Simulation summary

formula, system, method, remark, result
α-cristobalite SiO₂(101) with a single-silanol surface concentration of 4.9 × 10¹⁴ cm⁻², "reaction O-TaCl3(OH)* + H2O → O-TaCl2(OH)2* + HCl (co-reactant's ligand exchange; following O-H* + TaCl5 → O-TaCl4* + HCl and then O-TaCl4* + H2O → O-TaCl3(OH)* + HCl; the grafted Ta is bonded to one O and one OH of the surface), periodic cell with a 1.63 nm² cross section", rev-vdW-DF2//r²SCAN+rVV10, not checked against measurements, E(separated products) − E(separated reactants) 0.11 eV; reaction energy from separated reactants to separated products at the most favorable site found -0.16 eV; reaction energy from isolated reactants to adsorbed products (before desorption) -0.36 eV; desorption energy E_des of the gaseous product 0.47 eV
reaction Ni(iPr-amd)2* → Ni(iPr-amd)* + iPr-amd* on Ni/Si-terminated NiSi(010) (axes b < a < c), "iPr-amd: N,N'-diisopropylacetamidinate", rev-vdW-DF2, this method puts whole depositions too far uphill; the surface itself rearranges, "surface reaction energy ΔE, each adsorbate in its own cell -2.80 eV"